Compound & System & Functional & Remark & Result \\
\hline
single CH$_4$ molecule interacting with a perfect freestanding hexagonal SiO$_2$ bilayer & - & rev-vdW-DF2 on r2SCAN+rVV10 geometries & r2SCAN+rVV10 missed its lab check on the few such cases measured & adsorption energy (in its physisorption well, negative if bound) -0.113 eV; energy relative to the free gas (in its well within the opening) 0.434 eV \\
stack of α-In2Se3-type In2S3 (fourfold side up), α-In2Se3-type In2S3 (fourfold side up) and α-In2Se3-type In2S3 (fourfold side down) (bottom to top) in AcBbA BaCcB CaAbC stacking & registry given bottom first, anions in caps & DFT-LDA & not checked against measurements; rough, as the gap is nearly or fully closed & spacing between the facing atomic planes of layers 1 and 2 (from the bottom) 2.852 Å; spacing between the facing atomic planes of layers 2 and 3 (from the bottom) 2.824 Å \\
two-atom system of uncharged Co and Nb in free space & unrestricted formalism, lowest electronic state obtained & scalar-relativistic r2SCAN & spin-contaminated, so the true ground state's may differ & net number of unpaired spins (1 Å apart) 2; net number of unpaired spins (1.1 Å apart) 0.00; net number of unpaired spins (1.2 Å apart) 0.00; net number of unpaired spins (2 Å apart) 2 \\
amorphous mixed oxide of indium, gallium and zinc in the atomic proportions 1:1:4 & O atom (neighbours Ga at 1.85 Å (which has 4 O), Zn at 2.01 Å (4 O), Zn at 2.01 Å (5 O), Zn at 2.03 Å (4 O)), non-defective cell, melt-quench realization 4 & LAK ΔSCF on r2SCAN geometries & not checked against measurements; a learned potential made the glass & core-level O 1s binding-energy shift (relative to its element's mean in the defect-free film) 0.58 eV \\
amorphous InGaZnO$_4$ with a low mass density of 5.24 g cm⁻³ & Ga atom (bonded to 4 O; 3.96 Å from the defect) at interstitial H (charge -1; as a hydroxyl; nearest metals Zn at 2.4 Å, Zn at 2.4 Å, Ga at 2.6 Å, In at 2.9 Å and In at 3.5 Å) & LAK on r2SCAN geometries & such values missed their lab check; a learned potential made the glass; it may ionize in a larger cell; metals trap two of the electrons, and in HSE06 such forms are almost never as stable as charge +1 & quadrupole coupling C_Q of ⁷¹Ga -13.2 MHz \\
two-atom system of uncharged Sc and Ta in free space & lowest state found, impact parameter b = 0, vs. E$_{cm}$ & scalar-relativistic CCSD(T) & not checked against measurements & distance of closest approach (at 300 eV) 0.838 Å; distance of closest approach (at 1000 eV) 0.613 Å; distance of closest approach (at 3000 eV) 0.4378 Å \\
interstitial carbon impurity at the Σ3 (111)[1$\bar{1}$0] symmetric tilt grain boundary in body-centered cubic molybdenum & 0 K tensile test normal to the GB at fixed cross section, one C solute per 0.17 nm² of GB, bicrystal model with 30 sites, 4.5 Å smallest width and 14 Å GB spacing, elongation relative to the clean bicrystal, tension positive & GGA-PBEsol & - & normal stress (at 18% strain) 37.3 GPa \\
Si & calcium interstitial defect (Ca$_{\mathrm{i}}$), lowest formation energy configuration for each q & DD-r2SCAN & - & isotropic principal value of the elastic dipole (positive if it expands the crystal) (charge +2, Fermi level at the valence band top) 15.0 eV \\